Formula & Symmetry & System & Method & Remark & Result \\
\hline
InPPd₅ & P4/mmm & (112) slab & DFT (r2SCAN) & - & E_surf 1.37 J/m^2 \\
AgB₁₆Pt₁₅ & Cm & - & DFT (LDA) & - & net magnetization 0.00 μB/atom \\
Bi₄SSb₃ & Pm & (101̄) slab & r2SCAN+rVV10 & - & E_surf 0.36 J/m^2 \\
AsCuGa₂S₂ & I4̄m2 & - & DFT (r2SCAN) & - & r2SCAN high-frequency relative permittivity 9.42 \\
Mg4HgS5 & R3m & - & DFT (r2SCAN) & - & conduction-band density of states effective mass 0.31 m_0; DOS effective mass md* for holes 2.37 m_0; minimum interband spacing to the next-higher band over near-edge electron states 1.50 eV; lightest principal electron mass 0.23 m_0; maximum directional electron effective mass 0.73 m_0; magnitude of the exchange splitting of the conduction band edge 0.00 eV \\
Al₄O₇Sn & Pmn2₁ & - & DFT (r2SCAN) & - & density ρ 3.46 g cm⁻³; E_hull (compound itself excluded from the hull) 110 meV/atom; cohesive energy 6.01 eV per atom \\
Li₂N₂Zr & P3̄m1 & - & r2SCAN+rVV10 & - & compression modulus 146 GPa \\
Cu₃RbTe₂ & C2/m & - & r2SCAN+rVV10 & - & density ρ 6.20 g cm⁻³; E_hull (compound itself excluded from the hull) 28 meV/atom; cohesive energy 3.43 eV per atom \\
HfN₄Zr₂ & Pnma & carriers: holes & hybrid DFT (HSE06) & - & smallest principal hole effective mass (HSE06) 0.53 m_0; HSE06 hole effective mass along the heaviest direction 1.70 m_0; assured hole density-of-states effective mass (HSE06) 0.79 m_0; p-type Fermi surface complexity factor calculated with the HSE06 hybrid functional 1.0; assured Nv*K* for holes (HSE06) 1.0; HSE06 minimum direct VB1–VB2 splitting near the VBM 0.23 eV \\
Al₈Mn₄Tm & I4/mmm & - & DFT (r2SCAN) & - & volume 15.3 Å³ per atom \\
O₃₂S₇SiTe₈ & P1 & - & hybrid DFT (HSE06) & - & enthalpy of formation -1.04 eV per atom \\
InNTi₂ MAX phase & - & (202̄1) slab & DFT (LDA) & - & E_surf 1.93 J/m^2 \\
Cu2CdSiTe2S2 & C2 & - & hybrid DFT (HSE06) & - & net magnetization 0.00 μB/atom \\
GdHfRh₂ & Fm3̄m & - & DFT (r2SCAN) & - & density ρ 12.04 g cm⁻³; E_hull (compound itself excluded from the hull) 110 meV/atom; cohesive energy 6.08 eV per atom; DOS at EF 0.69 per eV per atom \\
CuIn2PSe2 & I-4m2 & neutral Cu vacancy, Cu-rich & r2SCAN+rVV10 & - & defect formation enthalpy ΔHf 0.33 eV \\
NZnZr₃ & Cmcm & (130) slab & DFT (r2SCAN) & on (130), next to Zr & Ea(H₂* dissociation, r2SCAN) 0.03 eV; transition-state energy ETS for dissociative adsorption of H₂ (r²SCAN) -0.30 eV \\